## monoclinic Sr₂Co(PO₄)₂ [No. 14]
r²SCAN+U results
calculated band gap: 3.8 eV

## orthorhombic CrCoNi intermetallic [No. 44]
r2SCAN results
calculated band gap: 0.0 eV

## BaLa2MnSe5 [I4/mcm]
r²SCAN+rVV10 results
calculated band gap: 1.3 eV

## tetragonal PbTe₃ (lead telluride) [No. 139]
HSE06 results
calculated band gap: 0.0 eV

## Tl3NpSb2Se6 [C2/m]
HSE06 results
calculated band gap: 0.9 eV

## hexagonal PrPt₅ intermetallic [No. 191]
r2SCAN results
remark: 4f levels left out
calculated band gap: 0.0 eV

## rhombohedral Mg₂Co₃Ni intermetallic [No. 166]
r2SCAN results
calculated band gap: 0.0 eV

## Am₂Zr₂O₇ pyrochlore
HSE06 results
calculated band gap: 3.0 eV